When HCOOH adsorbed on Ru(0001) precovered with 1.3 cod per nm² (1.59 nm² cell, cod: 1,5-cyclooctadiene) is calculated with optB88-vdW//rev-vdW-DF2 (remark: the same calculation in rev-vdW-DF2 missed its lab check on clean surfaces; the clean surface's cell may differ in width), the change in adsorption energy from the clean surface (positive if weaker) is 0.10 eV.